[rev-vdW-DF2] gaseous In(C4H10NO)(tBu)2 (C4H10NO has SMILES CNCCC[O-]), from the crystal with space group Pbcn, 8 formula units per primitive cell, hypothetical packing copied from the Ga analogue: electric dipole moment = 4.43 D, average In–O bond length = 2.082 Å, average In–C bond length = 2.226 Å, average In–N bond length = 2.409 Å
[rev-vdW-DF2] gaseous Re(C5H4NO)(CO)4 (C5H4NO has SMILES [O-]C=C1C=CC=N1), from the crystal with space group P21/c, 4 formula units per primitive cell (remark: a free molecule wasn't fully relaxed): electric dipole moment = 3.47 D, lowest harmonic frequency = 48 cm⁻¹, average Re–C bond length = 1.969 Å, average Re–O bond length = 2.177 Å, average Re–N bond length = 2.153 Å
[ωB97M-V without VV10//ωB97X-D3(BJ)] gaseous Mg(tBu)2, name: bis(tert-butyl)magnesium: electric dipole moment = 0.01 D
[ωB97X-D3(BJ)] gaseous MoO2(CH3CH(CH3)O)(acac), acac: acetylacetonate: electric dipole moment = 6.57 D
[ωB97X-D3(BJ)] gaseous Si(N(CH3)2)3(NHNH2): electric dipole moment = 1.32 D